Computed values

Task: estimate the r2SCAN+rVV10 result for the reaction AsH3 → AsH2* + H* on amorphous HfO2 with 6.7 OH per nm² (1.19 nm² cell) (remark: one patch of a glass that a learned potential made).
Answer: length of the new As-O bond in the product 1.86 angstrom and length of the new H-Hf bond in the product 1.93 angstrom